revPBE gives Sc2Co (I4/mcm) a spin moment of Sc of 0.00 μB and a spin moment of Co of 0.00 μB.